First-principles data

| Crystal | Space group | Method | Remark | Enthalpy of formation [eV atom⁻¹] |
|---|---|---|---|---|
| K2WCl4I2 | I4/mmm, No. 139 | LAK | - | -1.34 |
| KF5 | I41/amd, No. 141 | DFT-LDA | doubtful: it includes the strain energy of another functional's geometry | -1.08 |
| Fe2PdNi5 | Pbam, No. 55 | GGA-PBEsol | - | -0.06 |
| VNi | R-3m, No. 166 | MS-B86bl | doubtful: it includes the strain energy of another functional's geometry | 0.00 |
| Hf2OBr5 | I4/mmm, No. 139 | SCAN+rVV10 | doubtful: it includes the strain energy of another functional's geometry | -1.82 |
| Ga2Al3N3P2 | R3m, No. 160 | MS0 | - | -0.63 |
| WZrSTe3 | P3m1 | vdW-DF3-opt2 | - | -0.47 |
| Hg2Mg4SeTe5 | P3m1 | BEEF-vdW | - | -0.65 |